{"compound": "rock-salt ZrN", "space_group": "Fm-3m", "system": "(110) surface, 9.6 Å film", "method": "PBEsol", "mean distance to the nearest neighbour [Å]": 2.200, "distance between the film's outermost nuclei [Å]": 7.881, "shortest distance between two atoms [Å]": 2.157}
{"compound": "TiTaNbMo3 (0 1 0)", "space_group": "Cmm2", "system": "4.5 Å film", "method": "LDA", "mean distance to the nearest neighbour [Å]": 2.562, "distance between the film's outermost nuclei [Å]": 2.248, "shortest distance between two atoms [Å]": 2.437}
{"compound": "CSi3", "space_group": "P3m1", "system": "(11-20) surface, 10.1 Å film", "method": "PBEsol", "mean distance to the nearest neighbour [Å]": 1.999, "distance between the film's outermost nuclei [Å]": 9.956, "shortest distance between two atoms [Å]": 1.826}
{"compound": "PdNiSi2 (0 1 0)", "space_group": "Pmn21", "system": "16.1 Å film", "method": "PBEsol", "mean distance to the nearest neighbour [Å]": 2.332, "distance between the film's outermost nuclei [Å]": 14.95, "shortest distance between two atoms [Å]": 2.256}
{"compound": "Ga5AsSb4 (1 0 0)", "space_group": "I-4", "system": "4.8 Å film", "method": "PBEsol", "mean distance to the nearest neighbour [Å]": 2.654, "distance between the film's outermost nuclei [Å]": 4.151, "shortest distance between two atoms [Å]": 2.465}
{"compound": "Ti2CN (11-20)", "space_group": "R-3m", "system": "7.5 Å film", "method": "r2SCAN", "mean distance to the nearest neighbour [Å]": 2.050, "distance between the film's outermost nuclei [Å]": 6.093, "shortest distance between two atoms [Å]": 1.992}
{"compound": "SnGeSeTe", "space_group": "Cm", "system": "(010) surface, 8.4 Å film", "method": "PBEsol", "mean distance to the nearest neighbour [Å]": 2.697, "distance between the film's outermost nuclei [Å]": 6.650, "shortest distance between two atoms [Å]": 2.565}
{"compound": "Ruddlesden-Popper Ba2ZrO4 (0 0 1)", "system": "6.7 Å film", "method": "PBEsol", "mean distance to the nearest neighbour [Å]": 2.308, "distance between the film's outermost nuclei [Å]": 4.164, "shortest distance between two atoms [Å]": 2.082}
{"compound": "Ni2GaBi (0 1 0)", "space_group": "Pmc21", "system": "6.0 Å film", "method": "PBEsol", "mean distance to the nearest neighbour [Å]": 2.417, "distance between the film's outermost nuclei [Å]": 5.197, "shortest distance between two atoms [Å]": 2.319}
{"compound": "HfSiC2 (10-10)", "space_group": "P63mc", "system": "5.8 Å film", "method": "PBE", "mean distance to the nearest neighbour [Å]": 1.947, "distance between the film's outermost nuclei [Å]": 5.222, "shortest distance between two atoms [Å]": 1.787}
{"compound": "YCrO3", "space_group": "Pnma", "system": "(100) surface, 11.2 Å film", "method": "PBE", "remark": "not the ground state", "mean distance to the nearest neighbour [Å]": 2.008, "distance between the film's outermost nuclei [Å]": 10.15, "shortest distance between two atoms [Å]": 1.887}
{"compound": "HfTaNbC3 (1 1 0)", "space_group": "I4mm", "system": "9.0 Å film", "method": "r2SCAN", "mean distance to the nearest neighbour [Å]": 2.163, "distance between the film's outermost nuclei [Å]": 6.874, "shortest distance between two atoms [Å]": 2.047}
{"compound": "Td-WTe2", "system": "isolated sheet, 1 layer", "method": "PBE+D3(BJ)", "mean distance to the nearest neighbour [Å]": 2.748, "height between the outermost atoms [Å]": 4.195, "lattice constant a [Å]": 3.453, "lattice constant b [Å]": 6.265}
{"compound": "MnNiP (0 1 0)", "space_group": "Pnma", "system": "3.4 Å film", "method": "PBE", "mean distance to the nearest neighbour [Å]": 2.292, "distance between the film's outermost nuclei [Å]": 1.994, "shortest distance between two atoms [Å]": 2.261}
{"compound": "PtPdSi2 (0 1 0)", "space_group": "Pmn21", "system": "11.1 Å film", "method": "PBEsol", "mean distance to the nearest neighbour [Å]": 2.408, "distance between the film's outermost nuclei [Å]": 10.02, "shortest distance between two atoms [Å]": 2.374}
{"compound": "Bi3SbTe6", "space_group": "Cm", "system": "isolated sheet, 2 layers", "method": "PBE+D3(BJ)", "mean distance to the nearest neighbour [Å]": 3.062, "height between the outermost atoms [Å]": 17.69, "mean spacing of the layers [Å]": 10.15}
{"compound": "wurtzite AlN (10-10)", "space_group": "P63mc", "system": "13.6 Å film", "method": "PBE", "mean distance to the nearest neighbour [Å]": 1.861, "distance between the film's outermost nuclei [Å]": 11.66, "shortest distance between two atoms [Å]": 1.775}
{"compound": "α-GeSe", "system": "isolated sheet, 1 layer", "method": "rev-vdW-DF2", "mean distance to the nearest neighbour [Å]": 2.539, "height between the outermost atoms [Å]": 2.603, "lattice constant a [Å]": 3.958, "lattice constant b [Å]": 4.231}
{"compound": "Cd2SnO4", "system": "(010) surface slab, about 10 Å thick, with Mg for the outermost Cd", "method": "PBEsol", "mean distance to the nearest neighbour [Å]": 2.051, "height between the outermost atoms [Å]": 8.216, "distance from a replaced site to the nearest atom of the rest of the film [Å]": 1.917}
{"compound": "hcp Ti (11-20)", "system": "8.7 Å film", "method": "PBEsol", "mean distance to the nearest neighbour [Å]": 2.729, "distance between the film's outermost nuclei [Å]": 7.028, "shortest distance between two atoms [Å]": 2.700}
{"compound": "HfNbN2 (11-20)", "space_group": "P-6m2", "system": "4.6 Å film", "method": "PBE", "mean distance to the nearest neighbour [Å]": 2.044, "distance between the film's outermost nuclei [Å]": 2.946, "shortest distance between two atoms [Å]": 1.983}
{"compound": "HgZnTe2 (11-20)", "space_group": "R3m", "system": "11.3 Å film", "method": "PBE", "mean distance to the nearest neighbour [Å]": 2.700, "distance between the film's outermost nuclei [Å]": 9.786, "shortest distance between two atoms [Å]": 2.627}
{"compound": "2H-WSSe", "system": "isolated sheet, 2 layers", "method": "PBE+D3(BJ)", "mean distance to the nearest neighbour [Å]": 2.454, "height between the outermost atoms [Å]": 9.510, "mean spacing of the layers [Å]": 6.246}
{"compound": "InGaSTe (1 0 0)", "space_group": "Pmn21", "system": "8.2 Å film", "method": "PBEsol", "mean distance to the nearest neighbour [Å]": 2.580, "distance between the film's outermost nuclei [Å]": 7.545, "shortest distance between two atoms [Å]": 2.492}
{"compound": "K2NiAs2 (1 0 0)", "space_group": "Cmcm", "system": "9.6 Å film", "method": "LDA", "mean distance to the nearest neighbour [Å]": 2.646, "distance between the film's outermost nuclei [Å]": 8.763, "shortest distance between two atoms [Å]": 2.304}
{"compound": "Sc3AlIn2N6 (1 0 0)", "space_group": "C2/m", "system": "14.1 Å film", "method": "LDA", "mean distance to the nearest neighbour [Å]": 2.107, "distance between the film's outermost nuclei [Å]": 12.57, "shortest distance between two atoms [Å]": 1.957}
{"compound": "Cu2InGaO4 (11-20)", "space_group": "P-3m1", "system": "4.7 Å film", "method": "PBEsol", "mean distance to the nearest neighbour [Å]": 1.863, "distance between the film's outermost nuclei [Å]": 3.296, "shortest distance between two atoms [Å]": 1.798}
{"compound": "PdTeSe", "space_group": "P3m1", "system": "(11-20) surface, 9.8 Å film", "method": "r2SCAN", "mean distance to the nearest neighbour [Å]": 2.514, "distance between the film's outermost nuclei [Å]": 7.576, "shortest distance between two atoms [Å]": 2.456}
{"compound": "Mg2Br3Cl", "system": "sheet", "method": "r2SCAN", "mean distance to the nearest neighbour [Å]": 2.589, "height between the outermost atoms [Å]": 3.865, "lattice constant a [Å]": 3.761, "lattice constant b [Å]": 6.462, "mean distance from Cl to its 2 nearest neighbours [Å]": 2.682, "mean distance from Br to its 2 nearest neighbours [Å]": 2.606}
{"compound": "TiSnSe4", "space_group": "P2/m", "system": "isolated sheet, 2 layers", "method": "PBE+D3(BJ)", "mean distance to the nearest neighbour [Å]": 2.591, "height between the outermost atoms [Å]": 9.202, "mean spacing of the layers [Å]": 6.011}
{"compound": "TiNbO4 (1 0 0)", "space_group": "P-421m", "system": "4.8 Å film", "method": "PBE", "mean distance to the nearest neighbour [Å]": 1.882, "distance between the film's outermost nuclei [Å]": 4.577, "shortest distance between two atoms [Å]": 1.871}
{"compound": "Na2ThF6 (10-10)", "space_group": "P-62m", "system": "10.4 Å film", "method": "r2SCAN", "mean distance to the nearest neighbour [Å]": 2.257, "distance between the film's outermost nuclei [Å]": 8.761, "shortest distance between two atoms [Å]": 2.206}